Q: What does DFT (LDA) give for cation-codoped polar orthorhombic HfO$_{2}$ containing Sc (9.38% of cation sites) and V (9.38% of cation sites) (fully relaxed (zero stress), one Hf$_{26}$Sc$_{3}$V$_{3}$O$_{64}$ SQS realization, single ferroelectric domain, Voigt axes 1 ∥ long lattice vector and 3 ∥ P counted from fluorite) (remark: not checked against measurements)?
A: The 31 component of the piezoelectric stress tensor e is -1.51 C/m², the 32 component of the piezoelectric stress tensor e is -1.23 C/m², the 15 component of the piezoelectric stress tensor e is -0.79 C/m² and the 24 component of the piezoelectric stress tensor e is 0.62 C/m².

Q: What does DFT (LDA) give for polar orthorhombic (Pca21) Hf0.5Zr0.5O2 with La on 12.5% of the cation sites, Ti on 6.25% of the cation sites and compensating vacancies on 3.12% of the O sites (stress-free, one quasi-random Hf13Zr13La4Ti2O62 cell, single domain, axis 1 the long one and 3 along the polarization as counted from fluorite) (remark: not checked against measurements; the polar phase is strongly distorted)?
A: The 31 component of the piezoelectric stress tensor e is 1.09 C/m², the 32 component of the piezoelectric stress tensor e is 0.30 C/m², the 15 component of the piezoelectric stress tensor e is 0.35 C/m² and the 24 component of the piezoelectric stress tensor e is 0.95 C/m².

Task: estimate the DFT-PBEsol result for wurtzite Zn0.67Mg0.33O with Sc on 8.33% of the cation sites and compensating vacancies on 4.17% of the cation sites (stress-free, one quasi-random Zn26Mg16Sc4O48 cell, single domain) (remark: not checked against measurements).
Answer: 31 component of the piezoelectric stress tensor e -0.44 C/m², 15 component of the piezoelectric stress tensor e -0.33 C/m² and e$_{31}$,eff of a substrate-clamped thin film -2.19 C/m²